| Formula | Symmetry | Case | Theory | Remark | Result |
|---|---|---|---|---|---|
| isolated neutral Cu–In diatomic system | - | most stable electronic state found, E = 0 for the dissociated atoms | scalar-relativistic CCSD(T) | not checked against measurements | interaction energy (0.8 Å apart) 399.2 eV; interaction energy (0.9 Å apart) 252.2 eV; interaction energy (1.2 Å apart) 63.53 eV; interaction energy (1.3 Å apart) 39.88 eV; interaction energy (1.4 Å apart) 25.02 eV; interaction energy (1.5 Å apart) 15.49 eV |
| cubic molybdenum (Mo) | Im-3m | (3 3 -2) free surface, non-reconstructed, misoriented from the (110) plane | r2SCAN+rVV10 on rescaled PBEsol geometries | not checked against measurements | surface energy 3.59 J/m2 |
| alpha-quartz SiO2 | P3221 | F on O's site next to F on O's site, charge +1, spin 1/2, about C1 symmetry, nucleus: O with 2 Si at 1.58 to 1.64 Å, 3.38 Å from the atom with the most spin | PBEsol on HSE06 geometries | this charge is never the stable one | isotropic ¹⁷O hyperfine coupling a -59.3 MHz; axial ¹⁷O hyperfine coupling b (A∥ = a + 2b) -5.46 MHz; quadrupole coupling eQVzz/h of ¹⁷O -5.78 MHz; net spin on the atom (in its Voronoi cell) 0.045 electrons |
| the reaction SiH3N(C(CH3)(NCH3))(CH3)* → Me-amd* + SiH3* on Si-terminated MnP-type RhSi(011) (axes b < a < c) | - | Me-amd: N,N'-dimethylacetamidinate | RPBE//rev-vdW-DF2 | a lower path, on which other bonds change too, may exist; it probably has a faster way to split; only an estimate, as no saddle converged | activation barrier from the adsorbed reactant 0.54 eV; energy of the transition state relative to the gas-phase reactant 0.41 eV |
| GaMe3 adsorbed on Co(0001), with a full layer of H in fcc hollows | - | molecular adsorbate, areal density 1.19 nm⁻² | vdW-DF2 | not checked against measurements | adsorption energy (negative if bound) -0.47 eV |
| the reaction Mo(PF3)5* → Mo(PF3)4* + PF3* on Si-terminated Mo3Si(110) | - | - | harmonic transition-state theory on optB88-vdW//rev-vdW-DF2 | the same calculation in rev-vdW-DF2 missed its lab check on barriers; a ligand is bound by another atom than usual | log10 of the forward rate constant in s⁻¹ (200 °C) 12.2; log10 of the forward rate constant in s⁻¹ (300 °C) 12.2; log10 of the forward rate constant in s⁻¹ (400 °C) 12.2 |
| hexagonal cadmium selenide | - | O interstitial defect (O_{i}), growth conditions chosen to minimise the dopant's formation energy, O chemical potential -1.47 eV referenced to the element | r2SCAN+rVV10 with HSE06 band edges | a lower state may be missing; not checked against measurements | formation energy with Fermi level at valence band top (charge +1) 1.36 eV; formation energy with Fermi level at valence band top (charge 0) 1.58 eV; formation energy with Fermi level at valence band top (charge -1) 3.64 eV; formation energy with Fermi level at valence band top (charge -2) 4.84 eV; formation energy with Fermi level in mid gap 1.58 eV |
| rutile-type TiO2 with 2 substitutional Al on the Ti sublattice and 1 vacancy on the O sublattice per 16-formula-unit cell | - | lowest-energy configuration found, (101) film coherently strained to SnO2, space group P1, ideal rutile axes | GGA-PBEsol | the same calculation in r2SCAN+rVV10 missed its lab check; the rutile cell can't hold a distortion that may lower it; for one orientation of the dopants; the cell is polar, so this may be a frozen ferroelectric's response; r2SCAN+rVV10 missed a lab check of how strain shifts anatase's soft mode; undoped rutile TiO2 comes out much too soft | soft-mode frequency along a 70 cm-1; soft-mode frequency along b 70 cm-1; soft-mode frequency along c 106 cm-1; soft-mode share of the ionic permittivity along a 0.36; soft-mode share of the ionic permittivity along b 0.27; soft-mode share of the ionic permittivity along c 0.14 |